Simulation summary

Compound; Space group; Case; Functional; Result
Nb2 O8 Ti1 W1; Cm, monoclinic; -; PET-OMat-S (machine-learned potential); V/N 13.7 A^3/atom
Cu1 Ir5; P4/mmm, tetragonal; -; PET-OMAD-S (machine-learned potential); B0 306 GPa
C4 O2 Se4; P2₁/c, monoclinic; -; HSE06+D3; "theoretical minimum vertical band gap 3.513 eV; harmonic average of the effective mass of holes over crystal directions 3.752 m_0"
Mo3 S8 V1; P6̄m2, hexagonal; -0.75% biaxial strain in the (0001) plane; PBEsol+DMFT; "largest local d moment surviving at long times in the paramagnet 0.464 μB; largest instantaneous d-shell magnetic moment 1.810 μB; quasiparticle mass renormalisation 1.412"